Compound, Symmetry, Case, Theory, Result
La2O2Te, I4/mmm, substitutional Zr impurity at the La site, HSE, trap level Et − Ev (+/0) 1.88 eV; trap depth Ec − Et (+/0) 0.90 eV
PtSi3P2, P1, "(2 0 -3) face, outermost layer PtSi2P, subsurface SiP, from the bulk band edges", r²SCAN, VBM depth below vacuum 5.2 eV
Ca4Ti3O10, Pbca, "neutral Ca vacancy, site 8c at 0.01 0.54 0.79, Ca-rich", r²SCAN, defect formation energy 9.4 eV
HgZn3Se4, Pmn21, "Al on Zn's site, site 2a at 0 0.83 0.49", DD-RSH-CAM, trap level Et − Ev (+/0) 2.19 eV; trap depth Ec − Et (+/0) 0.01 eV
RhSi3P3, P21, "(100) surface, ending in half a plane of Si over Si2P, from the bulk band edges", r²SCAN, VBM depth below vacuum 5.6 eV
MgZnSe2, Pmc21, "(110) surface, ending in MgZnSe2 over MgZnSe2", r²SCAN+rVV10, surface energy γ 0.5 J m⁻²
SiTe2, I-42d, "(0 0 1) face, outermost layer Si, subsurface 2 Te, from the bulk band edges", HSE, VBM depth below vacuum 5.9 eV
TiAl3-type InPd3, -, "(1 1 2) face, outermost layer InPd3, subsurface InPd3", r²SCAN, surface energy γ 1.3 J m⁻²
monoclinic HfO2, P21/c, In on Hf's site next to Nb on Hf's site, r²SCAN, trap level Et − Ev (0/−) 3.39 eV; trap level Et − Ev (−/2−) 4.04 eV
MgB7, Imma, "substitutional C impurity at the B site, lattice site 8h, frac. coords 0 0.14 0.38, in the growth limit where the defect forms most readily", r²SCAN with HSE06 band edges, formation energy ΔEf with the Fermi level at the center of the bandgap 0.35 eV
Ga4Co3Mn, P4/mmm, "(1 0 0) face, outermost layer MnCo3, subsurface 4 Ga", r²SCAN, E_vac − EF 4.1 eV
wurtzite-stannite CdCu2GeS4, -, vacancy on the Cu sublattice, HSE, trap level Et − Ev (0/−) 0.09 eV; trap depth Ec − Et (0/−) 1.59 eV
InCdAsS, R3m, "neutral vacancy on the In sublattice, In-rich limit", r²SCAN+rVV10, defect formation energy 4.0 eV
InCd2CuS4, I-42m, "(1 1 0) face, outermost layer CuInS2, subsurface S, from the bulk band edges", HSE, VBM depth below vacuum 6.0 eV
TaZrSb, I4/mmm, "(1 1 0) face, outermost layer half a layer of Ta, subsurface ZrSb", r²SCAN, direction-averaged surface stress (tensile positive) 1.9 N/m
Heusler InPd2Lu, Fm-3m, "(1 1 0) face, outermost layer InPd2Lu, subsurface InPd2Lu", r²SCAN, E_vac − EF 3.9 eV